Simulation summary

When Ga_i^× in InGaAl2O6 (R3) (40-atom cell, from the pure elements) is calculated with MACE-MPA-0+D3(BJ) (machine-learned potential), the E_f is 5.52 eV.
When Li_i^× in HfTi2VO8 (P2/m) (24-atom cell, from the pure elements) is calculated with DFT (r2SCAN) (remark: doubtful: it includes the strain energy of another functional's geometry), the E_f is -2.09 eV.
When V_Si^× (site 1 of 2) in Pd6GeSi2 (P3) (27-atom cell, from the pure elements) is calculated with SCAN (remark: doubtful: it includes the strain energy of another functional's geometry), the E_f is 3.03 eV.
When V_N^× (site 3 of 3) in GaAl5N6 (P31m) (36-atom cell, from the pure elements) is calculated with DFT (LDA) (remark: doubtful: it includes the strain energy of another functional's geometry), the E_f is 6.06 eV.
When V_Re^× in hcp Re (P63/mmc) (36-atom cell, from the pure elements) is calculated with DFT-PBEsol, the E_f is 3.75 eV.
We ran DFT (r2SCAN) on a neutral Li vacancy in KLiMnO2 (C2/m) (30-atom cell, from the pure elements) (remark: doubtful: it includes the strain energy of another functional's geometry) and found that its E_f is 1.75 eV.
We ran PET-OMat-S (machine-learned potential) on V_Sc^× in ScRuB (P31m) (27-atom cell, from the pure elements) and found that its E_f is 4.66 eV.
When a neutral Os vacancy in CsRbOs4O12 (I-4m2) (36-atom cell, from the pure elements) is calculated with DFT-PBEsol (remark: doubtful), the E_f is 3.83 eV.